Computed values

Q: What does PBEsol on r2SCAN+rVV10 geometries give for the TiN/AlN/TiN stack in short circuit ((0001)-oriented wurtzite film, Ti-terminated (111) electrodes) (8 cation planes thick, rock-salt TiN strained to fit the film, abrupt single-domain model, with 1 N added for each outermost cation at its top interface, polarized toward the top interface) (remark: not checked against measurements; sensitive to spin in the reference capacitor)?
A: The shift in the top-electrode electron injection barrier, referenced to the stoichiometric interface is 0.62 eV.

Q: What does TASK on r2SCAN+rVV10 geometries give for an orthorhombic (Pca2_1) Hf0.5Zr0.5O2(001) ferroelectric capacitor with Ti-terminated TiN(111) electrodes at zero bias (8 cation planes thick, ordered alloy, rock-salt TiN strained to fit the film, abrupt single-domain model, polarization counted from cubic fluorite, with 1/2 H added for each outermost cation at its top interface, polarized away from the top interface) (remark: not checked against measurements; the film became distorted at an interface; the reference film became distorted at an interface)?
A: The shift in the top-electrode electron injection barrier, referenced to the stoichiometric interface is 0.05 eV.

Task: estimate the LDA on r2SCAN+rVV10 geometries result for an MFM capacitor at V = 0 (film: Pca21 Hf0.5Zr0.5O2 (001), both electrodes: W (110)) (8 cation planes thick, ordered alloy, bcc W strained to fit the film, abrupt single-domain model, polarization counted from cubic fluorite, with 1/2 O added for each outermost cation at its top interface, polarized toward the top interface) (remark: not checked against measurements).
Answer: shift in the top-electrode electron injection barrier, referenced to the stoichiometric interface -0.50 eV

Task: estimate the LDA on r2SCAN+rVV10 geometries result for an orthorhombic (Pca2_1) Hf0.5Zr0.5O2(001) ferroelectric capacitor with Ta-terminated TaN(111) electrodes at zero bias (8 cation planes thick, ordered alloy, rock-salt TaN strained to fit the film, abrupt single-domain model, polarization counted from cubic fluorite, with 1/2 O removed and 1/2 N added for each outermost cation at its top interface, polarized away from the top interface) (remark: not checked against measurements; an electrode reconstructed; an electrode reconstructed in the reference capacitor).
Answer: shift in the top-electrode electron injection barrier, referenced to the stoichiometric interface 0.33 eV

Q: What does r2SCAN+rVV10 give for a shorted capacitor of wurtzite Al0.67Sc0.33N (0001) between Pt(111) electrodes (8 cation planes thick, ordered alloy with zigzag chains of the rarer cation, fcc Pt strained to fit the film, single domain, with In in place of all the outermost cations at its top interface, polarized toward the top interface) (remark: not checked against measurements; a band edge is near the Fermi level in r2SCAN+rVV10, so carriers may spill into the film)?
A: The shift in the top-electrode electron injection barrier, referenced to the stoichiometric interface is 1.14 eV.

Task: estimate the r2SCAN+rVV10 result for an MFM capacitor at V = 0 (film: Pca21 Hf0.5Zr0.5O2 (001), both electrodes: Mo (110)) (8 cation planes thick, ordered alloy, bcc Mo strained to fit the film, abrupt single-domain model, polarization counted from cubic fluorite, with Hf in place of all the outermost cations at its top interface, polarized away from the top interface) (remark: not checked against measurements).
Answer: shift in the top-electrode electron injection barrier, referenced to the stoichiometric interface -0.03 eV

Task: estimate the PBEsol on r2SCAN+rVV10 geometries result for an MFM capacitor at V = 0 (film: Pca21 Hf0.5Zr0.5O2 (111), both electrodes: Ru (0001)) (6 cation planes thick, ordered alloy, hcp Ru strained to fit the film, abrupt single-domain model, polarization counted from cubic fluorite, with Zn in place of all the outermost cations and 1 O removed for each outermost cation at its top interface, polarized away from the top interface) (remark: not checked against measurements).
Answer: shift in the top-electrode electron injection barrier, referenced to the stoichiometric interface 1.04 eV

Q: What does LDA on r2SCAN+rVV10 geometries give for an MFM capacitor at V = 0 (film: Pca21 HfO2 (111), both electrodes: Ru (0001)) (6 cation planes thick, hcp Ru strained to fit the film, abrupt single-domain model, polarization counted from cubic fluorite, with 1/2 O removed and 1/2 N added for each outermost cation at its top interface, polarized away from the top interface) (remark: not checked against measurements)?
A: The shift in the top-electrode electron injection barrier, referenced to the stoichiometric interface is -0.07 eV.

Task: estimate the TASK on r2SCAN+rVV10 geometries result for the Mo(110)/w-Al0.67Sc0.33N(0001)/Mo(110) capacitor in short circuit (8 cation planes thick, ordered alloy with zigzag chains of the rarer cation, bcc Mo strained to fit the film, abrupt single-domain model, with 1/3 N added for each outermost cation at its top interface, polarized away from the top interface) (remark: not checked against measurements; an electrode reconstructed).
Answer: shift in the top-electrode electron injection barrier, referenced to the stoichiometric interface 0.15 eV

Q: What does LDA on r2SCAN+rVV10 geometries give for a short-circuited metal-ferroelectric-metal capacitor with (001)-oriented Pca21 Hf0.5Zr0.5O2 and RuAl(110) electrodes (8 cation planes thick, ordered alloy, CsCl-type RuAl strained to fit the film, abrupt single-domain model, polarization counted from cubic fluorite, with 1/2 O removed and 1/2 F added for each outermost cation at its top interface, polarized toward the top interface) (remark: not checked against measurements)?
A: The shift in the top-electrode electron injection barrier, referenced to the stoichiometric interface is 0.52 eV.

Task: estimate the LDA on r2SCAN+rVV10 geometries result for a shorted capacitor of wurtzite Al0.67Sc0.33N (0001) between Ru(0001) electrodes (8 cation planes thick, ordered alloy with zigzag chains of the rarer cation, hcp Ru strained to fit the film, abrupt single-domain model, with 1 N added for each outermost cation at its top interface, polarized away from the top interface) (remark: not checked against measurements).
Answer: shift in the top-electrode electron injection barrier, referenced to the stoichiometric interface 0.91 eV

Task: estimate the LDA on r2SCAN+rVV10 geometries result for a P4mm PbTiO3(001) slab between two SrO-terminated SrRuO3(001) electrodes held at the same potential (17 cation planes thick, ending in TiO2, cubic perovskite SrRuO3 strained to fit the film, abrupt single-domain model, with Al in place of all the outermost cations at its top interface, polarized toward the top interface, reached by spontaneous reversal from the opposite polarity) (remark: not checked against measurements; sensitive to spin; carriers spilled into the film in r2SCAN+rVV10, so barriers and fields reflect a pinned band edge, not the interface; sensitive to spin in the reference capacitor; a band edge is near the Fermi level in r2SCAN+rVV10, so carriers may spill into the film in the reference capacitor).
Answer: shift of the top interface's electron barrier from the stoichiometric interface's (with the stoichiometric capacitor polarized the opposite way) -0.39 eV